Simulation summary

Calculations on LiMnSb (P4/nmm) with GGA-PBEsol (remark: not the ground state; without LO-TO splitting) yield a top optical phonon of 322 cm⁻¹.

Calculations on CrB-type scandium monosilicide (at a pressure of 7.5 GPa) with LDA yield a density of states within about 0.2 eV of the Fermi level of 0.500 states/eV per atom and a mean Fermi velocity of 4.395 10⁵ m/s.

With M08-SO, we obtain for hafnium silicate (P6_3mc) (lattice parameters set to TiSiO4 values) a calculated smallest direct gap of 9.104 eV.

Calculations on BaLa3Pd (Pm-3m) with GGA-PBEsol yield an energy of formation of -0.1 eV per atom.

With LDA, we obtain for VMoS3Se (P1) a density of states within about 0.4 eV of the Fermi level of 0.575 states/eV per atom.

With GGA-PBEsol, we obtain for MgSc2SnO6 (R3) (at a pressure of 4 GPa) a lowest optical phonon at the zone centre (negative if imaginary) of 192.0 cm⁻¹, a mean electronic relative permittivity of 4.353, a long-wavelength refractive index (mean over directions) of 2.086 and a birefringence (extraordinary less ordinary index) of -0.064.

With WC, we obtain for Ba2Ag2SeTeF2 (P4mm) a mean electron mass of 0.25 electron masses.

With MACE-MPA-0 (machine-learned potential), we obtain for Zr4Si2CN (P-3m1) (-2.25% biaxial strain in the (0001) plane, other dimensions held) a lowest optical phonon at the zone centre (negative if imaginary) of 85.60 cm⁻¹.

Calculations on CdSiN2 (I-42d) (at a pressure of 5 GPa) with r²SCAN yield a change in volume of -2.446 %.

Calculations on GaAl2NP2 (Imm2) with PBEsol+D3(BJ) yield a volume of 17 Å³ per atom.

With r²SCAN, we obtain for AuGaS2 (I-42d) a density of 6.493 g/cm³, a mean distance to the nearest neighbour of 2.348 Å, a lattice constant a of 5.652 Å, a lattice constant c of 10.59 Å and a mean distance from the Au site to its 4 nearest neighbours of 2.508 Å.

With r²SCAN, we obtain for SrAg2SeTe (P3m1) (remark: without LO-TO splitting) a top optical phonon of 149 cm⁻¹.